Computed values

PBEsol predicts that PdNi2 (space group P-3m1, trigonal) has a net spin moment of 0.56 μB per atom.

r²SCAN predicts that the (111) surface plane of CuRu3 (space group Pm-3m, cubic) (thickness t = 4.3 Å) has a net spin moment of 0.41 μB per atom.

PW91 gives GdYAl2O6 (space group R32, rhombohedral) a net spin moment of 0.70 μB per atom.

PBEsol predicts that the (0001) surface plane of iron(III) oxide (space group R-3c, rhombohedral) (thickness t = 6.6 Å) has a net spin moment of 0.93 μB per atom.

PBE predicts that a (001) film of Cu (about 7 Å thick, with Co for the outermost Cu) has a net spin moment of 0.92 μB per atom.

r²SCAN predicts that the (110) surface plane of CsCl-type SiCo (space group Pm-3m, cubic) (thickness t = 5.9 Å) has a net spin moment of 0.34 μB per atom.

PBE+D3(BJ) predicts that an isolated sheet of NiClBr (space group R3m, rhombohedral) (1-layer) has a net spin moment of 0.67 μB per atom.

PBEsol predicts that Fe3CoNi3 (space group Imm2) has a net spin moment of 1.57 μB per atom.

LDA gives TiVP2S6 (space group C2, monoclinic) (remark: doubtful) a net spin moment of 0.10 μB per atom.

PBEsol+U predicts that RbFeCl3 (space group P63/mmc, hexagonal) has a net spin moment of 0.80 μB per atom.

r²SCAN predicts that the (110) surface of NiCu (space group C2/m) (4.7 Å film) has a net spin moment of 0.28 μB per atom.

r²SCAN predicts that a (10-10)-oriented slab of tantalum hemicarbide (around 8 angstroms thick, outermost tantalum swapped out for vanadium) has a net spin moment of 0.43 μB per atom.

PBEsol predicts that the (100) surface plane of FeCo2Ni3 (space group C2/m, monoclinic) (thickness t = 6.0 Å) has a net spin moment of 1.36 μB per atom.

PBE+D3(BJ) gives an isolated sheet of MnFeSeTe (space group Pmm2, orthorhombic) (3 monolayers) a net spin moment of 0.93 μB per atom.

PBEsol gives the (110) surface plane of Fe2PtPd (space group Pmmm, orthorhombic) (thickness t = 8.7 Å) a net spin moment of 1.69 μB per atom.

PBEsol predicts that KFe2As2 (space group I4/mmm, tetragonal) has a net spin moment of 0.31 μB per atom.

PBE predicts that the (110) surface plane of NbFeZn2 (space group P4/mmm, tetragonal) (thickness t = 5.8 Å) has a net spin moment of 0.58 μB per atom.

PBE predicts that diiron boride (space group I4/mcm, tetragonal) has a net spin moment of 1.23 μB per atom. As measured, it has a saturation moment per atom of 1.27 μB (CuAl2 type).

LDA predicts that the (10-10) surface plane of PdNi (space group P-3m1, trigonal) (thickness t = 4.6 Å) has a net spin moment of 0.53 μB per atom.

PBE gives a (11-20)-oriented slab of PtCu (~10 Å thick ({110} of the parent cubic lattice), outermost Cu replaced by Co) a net spin moment of 0.38 μB per atom.

optB88-vdW gives LaNi2Pt3 (space group Cmmm) a net spin moment of 0.10 μB per atom.

rev-vdW-DF2 predicts that Mn2CuSn (space group Ama2, orthorhombic) has a net spin moment of 1.08 μB per atom.

rev-vdW-DF2 predicts that MnNiCl2I2 (space group Cm, monoclinic) has a net spin moment of 1.15 μB per atom.

PBE predicts that NaNdS2 (space group R-3m, rhombohedral) has a net spin moment of 0.75 μB per atom.